Selenium on the mercury site (Se(Hg)) in HgO (mercury monoxide) (P3221) (1-in-12 replacement) was studied in B3LYP, where its calculated gap between the highest occupied and lowest unoccupied levels equals 1.552 eV.

Ga2Ru (Fddd) was studied in hybrid DFT (HSE06), where its calculated direct gap E_g,dir equals 1.523 eV.

Germanium on the silicon site (Ge(Si)) (6-fold site) in MoTi2C2Si (P3m1) (1-in-8 replacement) was studied in HSE12s, where its N(E) within ~0.4 eV of E_F equals 0.313 states/eV per atom.

The (100) surface plane of Ga3P2As (C2/m) (d_slab = 11.8 Å) was studied in DFT-LDA, where its ionisation energy equals 4.9 eV.

The (101) surface plane of YMg5 (P4/mmm) (d_slab = 6.7 Å) was studied in hybrid DFT (HSE06), where its calculated band gap E_g equals 0.0 eV.

Within r2SCAN+D3(BJ)-ATM, ordered Sr0.2Ca0.8O (C2/m) (remark: doubtful) is found to have a conduction-band effective mass of 0.55 mₑ.

Within EAM (force field), PdW4Ta5 (P4/mmm) (remark: without LO-TO splitting) is found to have an ω_max(Γ) of 175 1/cm.

A neutral molybdenum vacancy defect (Vac(Mo)) in Mo6YSe8 (R-3) (calculated in a cell of 30 atoms) was studied in DFT (PBEsol), where its N(E) within ~0.4 eV of E_F equals 0.353 states/eV per atom.

Within DFT-LDA, neutral arsenic on the gallium site (As(Ga)) (site 7 of 7) in Ga7P4As3 (Cm) (pure-element reservoirs, 42-atom supercell) (remark: doubtful: it includes the strain energy of another functional's geometry) is found to have a defect formation enthalpy ΔH_f of 2.3 eV.

The (110) surface plane of CsO (caesium peroxide) (Cmce) (d_slab = 10.6 Å) was studied in DFT (r2SCAN), where its electron affinity χ equals 0.5 eV.

ZnMgCd4S6 (P1) was studied in LAK, where its calculated band gap E_g equals 2.4 eV.

A (0001)-oriented film of Hg3Eu (around 8 angstroms thick, outermost europium swapped out for yttrium) was studied in DFT (PBEsol), where its electron spin polarization in an energy window around E_F equals 9.90 % and its maximum atom-resolved spin moment equals 6.904 Bohr magnetons.

Gold on the palladium site (Au(Pd)) in MgAgAs-type PdErSb (1-in-8 replacement) was studied in DFT (PBEsol), where its cell length a equals 6.531 Å, its average distance from the dopant site to its 8 nearest neighbors equals 2.874 Å and its relative change in mean atomic volume equals 0.887 %.

Within DFT-LDA, the (100) surface plane of FeYF6 (C2/m) (d_slab = 10.5 Å) is found to have an ionisation energy of 8.7 eV.

Within DFT (r2SCAN), the (010) surface plane of Co2NiSe4 (C2/m) (d_slab = 3.5 Å) is found to have a N(E) within ~0.2 eV of E_F of 0.768 states/eV per atom.

Mn substituting for Ni in Pd3NiGa4 (R3) (1 in 4) was studied in PET-OMat-S (machine-learned potential), where its substitution energy E_sub equals 0.8 eV.

Within DFT (PBEsol), Cd substituting for Zn in ZnBi2MnO6 (R3) (1 in 4) is found to have a substitution energy E_sub of 1.1 eV.

Within hybrid DFT (HSE06), the (101) surface plane of ordered ScIn0.8Ga0.2 (P4/mmm) (d_slab = 9.4 Å) is found to have a calculated band gap E_g of 0.0 eV.

Within DFT (r2SCAN), zirconium on the strontium site (Zr(Sr)) (site 2 of 2) in Ti2ScSr3O9 (P-3m1) (1-in-6 replacement) is found to have a substitution energy E_sub of -2.3 eV.

PtCaP (P213) was studied in PET-OMat-S (machine-learned potential), where its longitudinal wave speed c_L in a polycrystal equals 4.210 km/s, its transverse wave speed c_T in a polycrystalline solid equals 1.927 km/s and its θ_D^el equals 236.4 K.

Within v2-sregTM, Sc4As2PSe (P2/m) is found to have a calculated band gap E_g of 0.0 eV.

Within MACE-MPA-0 (machine-learned potential), a neutral Ni vacancy (next to 2 Fe, 2 Ge and 8 Ni) in FeNi6Ge (P4/mmm) (32-atom cell, from the pure elements) is found to have a defect formation enthalpy ΔH_f of 1.4 eV.

Strontium on the calcium site (Sr(Ca)) (site 3 of 3) in Gd4Ca3O9 (R3) (1-in-6 replacement) was studied in DFT (r2SCAN), where its total spin moment m_s of the cell equals 56 Bohr magnetons and its maximum atom-resolved spin moment equals 6.765 Bohr magnetons.

Within DFT (r2SCAN), Re substituting for Mn in Ti2MnIr2CoAl2 (P-4m2) (1 in 4) (remark: doubtful) is found to have a N(E) within ~0.4 eV of E_F of 0.352 states/eV per atom, an electron spin polarization in an energy window around E_F of 5.98 %, a total spin moment m_s of the cell of 4.738 Bohr magnetons and a maximum atom-resolved spin moment of 1.355 Bohr magnetons.

Within SevenNet-l3i5+D3(BJ) (machine-learned potential), the (110) surface plane of ordered Sn0.5Ge0.5O2 (I41md) (d_slab = 9.2 Å) is found to have a surface energy of 1.1 J/m^2.

The (010) surface of CaZn2AlSi (Imm2) (12.3 Å film) was studied in DFT-LDA (remark: doubtful: it includes the strain energy of another functional's geometry), where its surface energy equals 1.2 J/m^2.

Within DFT (PBEsol), Co4Y2Si3P (P4mm) is found to have a cell length a of 3.809 Å and a c-axis length of 9.616 Å.

N substituting for O (next to 1 Ge and 2 Zr) in Zr2TiGeO8 (Cmmm) (1 in 32) was studied in DFT (PBEsol), where its calculated gap between the highest occupied and lowest unoccupied levels equals 0.532 eV.

Within BLYP, the (001) surface plane of B20 nickel monosilicide (d_slab = 8.9 Å) (remark: doubtful: it includes the strain energy of another functional's geometry) is found to have a surface energy of 0.0 J/m^2.

A (10-10)-oriented film of Ni2ZrSi (ca. 10 Å thick, in the ordered crystal's own setting) was studied in N12, where its N(E) within ~0.2 eV of E_F equals 0.775 states/eV per atom.

Within MACE-MPA-0+D3(BJ) (machine-learned potential), ordered In0.4Ga0.6P (Imm2) is found to have a volume of 22 A^3/atom.

Tungsten on the iron site (W(Fe)) in L12 GaFe3 (Pm-3m) (1-in-24 replacement) was studied in AM05, where its N(E) within ~0.4 eV of E_F equals 0.743 states/eV per atom, its electron spin polarization in an energy window around E_F equals -27.73 %, its total spin moment m_s of the cell equals 49.91 Bohr magnetons and its maximum atom-resolved spin moment equals 2.379 Bohr magnetons.